Calculated properties

With GFN1-xTB (tight binding), we obtain for a neutral Ge_i center in Ge3Si (R-3, No. 148) (64-atom cell) (remark: doubtful: the cell, or its vacuum, may be too small for this result) a density of states within about 0.4 eV of the Fermi level of 0.267 states/eV per atom. Calculations on Ni3Cu4(100) (C2/m, No. 12) (12.3 Å film) with PBEsol yield a density of states within about 0.2 eV of the Fermi level of 0.938 states/eV per atom. Calculations on a neutral O_i center in CsAgC2 (P4_2/mmc, No. 131) (32-atom cell, from the pure elements) with HSE06 yield a formation energy of -1.66 eV. Calculations on a neutral Ir_Si center in TaIrSi (Pnma, No. 62) (24-atom cell) with r2SCAN yield a mean outward shift of the defect site's first shell of neighbours of 0.019 Å and a largest shift of a host atom of 0.143 Å.